Calculated properties

DFT-r2SCAN run on Nd4FeOS6 [P63mc] finished: m*_DOS (electrons) = 6.0 mₑ, effective density of states at the conduction band edge at 300 K = 3.7e+20 per cm³, splitting between the lowest CB and the next like-spin CB = 0.00 eV, absolute energy difference between the majority- and minority-spin conduction band edges = 1.63 eV, hole effective mass = 16 mₑ, effective hole mass for density of states calculations = 9.0 mₑ
r²SCAN+rVV10 run on Ra2ZnSb2 [Ibam] finished: m*_DOS (electrons) = 1.1 mₑ, effective density of states at the conduction band edge at 300 K = 2.7e+19 per cm³, gap to the next-higher conduction band = 0.16 eV, hole effective mass = 0.59 mₑ, effective hole mass for density of states calculations = 2.5 mₑ, effective density of states in the valence band at 300 K = 1e+20 per cm³
r²SCAN+U run on Sr2FeAs2O6 [C2/m] finished: m*_DOS (electrons) = 1.0 mₑ, effective density of states at the conduction band edge at 300 K = 2.6e+19 per cm³, splitting between the lowest CB and the next like-spin CB = 0.60 eV, absolute energy difference between the majority- and minority-spin conduction band edges = 0.39 eV, hole effective mass = 15 mₑ, effective hole mass for density of states calculations = 11 mₑ
DFT-r2SCAN run on LuCuSeS [P3m1] finished: m*_DOS (electrons) = 3.8 mₑ, effective density of states at the conduction band edge at 300 K = 1.9e+20 per cm³, gap to the next-higher conduction band = 1.77 eV, hole effective mass = 0.67 mₑ, effective hole mass for density of states calculations = 1.1 mₑ, effective density of states in the valence band at 300 K = 3e+19 per cm³
r²SCAN+U run on Tl3BaMn2F9 [P-3m1] finished: m*_DOS (electrons) = 1.3 mₑ, effective density of states at the conduction band edge at 300 K = 3.6e+19 per cm³, splitting between the lowest CB and the next like-spin CB = 0.75 eV, effective hole mass for density of states calculations = 47 mₑ, effective density of states in the valence band at 300 K = 8.2e+21 per cm³, splitting between the top valence band and the next same-spin band = 0.00 eV
r²SCAN+U run on Y2FeSbO7 [Imma] finished: m*_DOS (electrons) = 3.4 mₑ, effective density of states at the conduction band edge at 300 K = 1.5e+20 per cm³, splitting between the lowest CB and the next like-spin CB = 0.25 eV, hole effective mass = 2.8 mₑ, effective hole mass for density of states calculations = 5.5 mₑ, effective density of states in the valence band at 300 K = 3.3e+20 per cm³
DFT-r2SCAN run on Sr2YNbO6 [Fm-3m] finished: m*_DOS (electrons) = 2.9 mₑ, effective density of states at the conduction band edge at 300 K = 1.3e+20 per cm³, gap to the next-higher conduction band = 0.00 eV, hole effective mass = 2.1 mₑ, effective hole mass for density of states calculations = 6.2 mₑ, effective density of states in the valence band at 300 K = 3.9e+20 per cm³
r²SCAN+U run on MgMn2(PO4)2F2 [P1] finished: m*_DOS (electrons) = 7.3 mₑ, effective density of states at the conduction band edge at 300 K = 5e+20 per cm³, splitting between the lowest CB and the next like-spin CB = 0.08 eV, absolute energy difference between the majority- and minority-spin conduction band edges = 2.04 eV, hole effective mass = 3.6 mₑ, effective hole mass for density of states calculations = 2.9 mₑ
DFT-r2SCAN run on Li3Ge2Cl7 [Cmc21] finished: m*_DOS (electrons) = 3.4 mₑ, effective density of states at the conduction band edge at 300 K = 1.6e+20 per cm³, gap to the next-higher conduction band = 0.00 eV, hole effective mass = 1.7 mₑ, effective hole mass for density of states calculations = 1.5 mₑ, effective density of states in the valence band at 300 K = 4.6e+19 per cm³
r²SCAN+rVV10 run on C4H4Mo2N2O6 [Pbca] finished: m*_DOS (electrons) = 1.5 mₑ, effective density of states at the conduction band edge at 300 K = 4.7e+19 per cm³, gap to the next-higher conduction band = 0.00 eV, hole effective mass = 1.5 mₑ, effective hole mass for density of states calculations = 3.4 mₑ, effective density of states in the valence band at 300 K = 1.5e+20 per cm³
r²SCAN+U run on MgCo3O(PO4)3 [P-1] finished: m*_DOS (electrons) = 15 mₑ, effective density of states at the conduction band edge at 300 K = 1.4e+21 per cm³, splitting between the lowest CB and the next like-spin CB = 0.21 eV, hole effective mass = 13 mₑ, effective hole mass for density of states calculations = 10 mₑ, effective density of states in the valence band at 300 K = 8.4e+20 per cm³
r²SCAN+U run on CaCrF5 [Immm] finished: m*_DOS (electrons) = 5.6 mₑ, effective density of states at the conduction band edge at 300 K = 3.4e+20 per cm³, splitting between the lowest CB and the next like-spin CB = 0.65 eV, hole effective mass = 40 mₑ, effective hole mass for density of states calculations = 21 mₑ, effective density of states in the valence band at 300 K = 2.4e+21 per cm³
r²SCAN+rVV10 run on Rb(H2Se)(SeH) [Cmc21] finished: m*_DOS (electrons) = 0.37 mₑ, effective density of states at the conduction band edge at 300 K = 5.6e+18 per cm³, gap to the next-higher conduction band = 0.78 eV, hole effective mass = 5.1 mₑ, effective hole mass for density of states calculations = 9.1 mₑ, effective density of states in the valence band at 300 K = 6.9e+20 per cm³
r²SCAN+U run on Ca3YMn3O3(BO3)4 [Pm] finished: m*_DOS (electrons) = 3.2 mₑ, effective density of states at the conduction band edge at 300 K = 1.4e+20 per cm³, splitting between the lowest CB and the next like-spin CB = 0.08 eV, absolute energy difference between the majority- and minority-spin conduction band edges = 1.33 eV, hole effective mass = 4.8 mₑ, effective hole mass for density of states calculations = 3.7 mₑ
r²SCAN+rVV10 run on C4H20N18O2 [P-1] finished: m*_DOS (electrons) = 6.3 mₑ, effective density of states at the conduction band edge at 300 K = 4e+20 per cm³, gap to the next-higher conduction band = 0.34 eV, hole effective mass = 5.5 mₑ, effective hole mass for density of states calculations = 5.4 mₑ, effective density of states in the valence band at 300 K = 3.1e+20 per cm³
r²SCAN+rVV10 run on HfMo2O8 [P-3m1] finished: m*_DOS (electrons) = 2.5 mₑ, effective density of states at the conduction band edge at 300 K = 9.6e+19 per cm³, gap to the next-higher conduction band = 0.00 eV, hole effective mass = 4.1 mₑ, effective hole mass for density of states calculations = 12 mₑ, effective density of states in the valence band at 300 K = 1.1e+21 per cm³
DFT-r2SCAN run on Li4ZnNpO6 [C2] finished: m*_DOS (electrons) = 4.9 mₑ, effective density of states at the conduction band edge at 300 K = 2.8e+20 per cm³, splitting between the lowest CB and the next like-spin CB = 0.10 eV, absolute energy difference between the majority- and minority-spin conduction band edges = 0.09 eV, effective hole mass for density of states calculations = 34 mₑ, effective density of states in the valence band at 300 K = 5e+21 per cm³
r²SCAN+U run on CuNiRhF6 [P42nm] finished: m*_DOS (electrons) = 7.9 mₑ, effective density of states at the conduction band edge at 300 K = 5.6e+20 per cm³, splitting between the lowest CB and the next like-spin CB = 0.00 eV, absolute energy difference between the majority- and minority-spin conduction band edges = 0.57 eV, hole effective mass = 7.3 mₑ, effective hole mass for density of states calculations = 11 mₑ
DFT-r2SCAN run on CaCuGeO4·H2O [P21/c] finished: m*_DOS (electrons) = 12 mₑ, effective density of states at the conduction band edge at 300 K = 1.1e+21 per cm³, splitting between the lowest CB and the next like-spin CB = 0.00 eV, hole effective mass = 45 mₑ, effective hole mass for density of states calculations = 15 mₑ, effective density of states in the valence band at 300 K = 1.5e+21 per cm³
r²SCAN+rVV10 run on C4H3BrClN3 [P21/c] finished: m*_DOS (electrons) = 7.6 mₑ, effective density of states at the conduction band edge at 300 K = 5.3e+20 per cm³, gap to the next-higher conduction band = 0.00 eV, hole effective mass = 4.1 mₑ, effective hole mass for density of states calculations = 4.0 mₑ, effective density of states in the valence band at 300 K = 2e+20 per cm³
r²SCAN+rVV10 run on CeP2S6 [P42/m] finished: m*_DOS (electrons) = 29 mₑ, effective density of states at the conduction band edge at 300 K = 3.9e+21 per cm³, gap to the next-higher conduction band = 0.00 eV, hole effective mass = 2.9 mₑ, effective hole mass for density of states calculations = 4.5 mₑ, effective density of states in the valence band at 300 K = 2.4e+20 per cm³
r²SCAN+U run on Na2RaCoV2O8 [P-3] finished: m*_DOS (electrons) = 2.1 mₑ, effective density of states at the conduction band edge at 300 K = 7.6e+19 per cm³, splitting between the lowest CB and the next like-spin CB = 0.43 eV, absolute energy difference between the majority- and minority-spin conduction band edges = 0.43 eV, hole effective mass = 4.0 mₑ, effective hole mass for density of states calculations = 2.6 mₑ
DFT-r2SCAN run on Rb2GeF4 [Cmcm] finished: m*_DOS (electrons) = 2.1 mₑ, effective density of states at the conduction band edge at 300 K = 7.5e+19 per cm³, gap to the next-higher conduction band = 1.03 eV, hole effective mass = 1.8 mₑ, effective hole mass for density of states calculations = 3.3 mₑ, effective density of states in the valence band at 300 K = 1.5e+20 per cm³
DFT-r2SCAN run on RbIrF6 [R-3m] finished: m*_DOS (electrons) = 41 mₑ, effective density of states at the conduction band edge at 300 K = 6.5e+21 per cm³, splitting between the lowest CB and the next like-spin CB = 0.00 eV, effective hole mass for density of states calculations = 41 mₑ, effective density of states in the valence band at 300 K = 6.5e+21 per cm³, splitting between the top valence band and the next same-spin band = 0.52 eV
DFT-r2SCAN run on ZnAl2GeN4 [I-42m] finished: m*_DOS (electrons) = 0.28 mₑ, effective density of states at the conduction band edge at 300 K = 3.7e+18 per cm³, gap to the next-higher conduction band = 0.72 eV, hole effective mass = 1.2 mₑ, effective hole mass for density of states calculations = 3.4 mₑ, effective density of states in the valence band at 300 K = 1.6e+20 per cm³
DFT-r2SCAN run on Rb3Na(TeO3)2 [P-3m1] finished: m*_DOS (electrons) = 1.7 mₑ, effective density of states at the conduction band edge at 300 K = 5.7e+19 per cm³, gap to the next-higher conduction band = 0.91 eV, hole effective mass = 17 mₑ, effective hole mass for density of states calculations = 18 mₑ, effective density of states in the valence band at 300 K = 1.9e+21 per cm³
r²SCAN+rVV10 run on PS2F [Pnna] finished: m*_DOS (electrons) = 1.4 mₑ, effective density of states at the conduction band edge at 300 K = 4.2e+19 per cm³, gap to the next-higher conduction band = 0.15 eV, hole effective mass = 0.84 mₑ, effective hole mass for density of states calculations = 3.2 mₑ, effective density of states in the valence band at 300 K = 1.5e+20 per cm³
r²SCAN+rVV10 run on Na2BiGaBr6 [R3] finished: m*_DOS (electrons) = 3.8 mₑ, effective density of states at the conduction band edge at 300 K = 1.8e+20 per cm³, gap to the next-higher conduction band = 0.00 eV, hole effective mass = 0.62 mₑ, effective hole mass for density of states calculations = 0.59 mₑ, effective density of states in the valence band at 300 K = 1.1e+19 per cm³
DFT-r2SCAN run on KNO [C2/m] finished: m*_DOS (electrons) = 5.9 mₑ, effective density of states at the conduction band edge at 300 K = 3.6e+20 per cm³, gap to the next-higher conduction band = 3.88 eV, hole effective mass = 3.3 mₑ, effective hole mass for density of states calculations = 6.5 mₑ, effective density of states in the valence band at 300 K = 4.1e+20 per cm³
r²SCAN+rVV10 run on RbCaIBr2 [P4mm] finished: m*_DOS (electrons) = 0.37 mₑ, effective density of states at the conduction band edge at 300 K = 5.8e+18 per cm³, gap to the next-higher conduction band = 0.28 eV, hole effective mass = 1.7 mₑ, effective hole mass for density of states calculations = 6.2 mₑ, effective density of states in the valence band at 300 K = 3.8e+20 per cm³
r²SCAN+rVV10 run on RbLiAg2Te2 [C2/m] finished: m*_DOS (electrons) = 0.31 mₑ, effective density of states at the conduction band edge at 300 K = 4.3e+18 per cm³, gap to the next-higher conduction band = 1.24 eV, hole effective mass = 0.56 mₑ, effective hole mass for density of states calculations = 1.6 mₑ, effective density of states in the valence band at 300 K = 5.3e+19 per cm³
DFT-r2SCAN run on Cd4Be3Si3O12Te [P-43n] finished: m*_DOS (electrons) = 0.38 mₑ, effective density of states at the conduction band edge at 300 K = 5.8e+18 per cm³, gap to the next-higher conduction band = 1.97 eV, hole effective mass = 9.5 mₑ, effective hole mass for density of states calculations = 24 mₑ, effective density of states in the valence band at 300 K = 3e+21 per cm³